DFT results

* Nb5Se4 (I4/m), Lu substituting for Nb (12-fold site), 1 in 15: HSE06 substitutional energy 0.63 eV
* (11-20)-oriented barium metatantalate surface (P-31m), thickness t = 8.0 Å: r²SCAN calculated minimum vertical band gap 4.511 eV [measured: bulk BaTa2O6 (tetragonal, P4/mbm): band gap = 3.8 eV]
* Mg5ZnGa4 (P4/mmm), (110) surface, 7.0 Å film: PBEsol (remark: doubtful: the cells may differ in a second way, such as a distortion that only some of them made, so their differences needn't come from the stated change) specific surface energy 0.73 J/m^2
* GaRuF6 (R-3), neutral point defect Cu_{i}, 32-site supercell: r²SCAN maximum atomic displacement in the host lattice 0.173 Å
* (11-20)-oriented Sn4Ni3Pt2 surface (P3m1), thickness t = 4.2 Å: r²SCAN specific surface energy 1.11 J/m^2
* (110)-oriented Al3Fe4Ta surface (P4/mmm), thickness t = 8.3 Å: PET-OMat-S (machine-learned potential) specific surface energy 2.03 J/m^2
* HfSn2S4Se2 (C2/m), sheet, 1 layer: r2SCAN+D3(BJ) CBM depth below vacuum 5.50 eV
* VB3 (C2/m), neutral V vacancy, 24-atom cell: PBEsol DOS within ~0.4 eV of E_F 0.234 states/eV per atom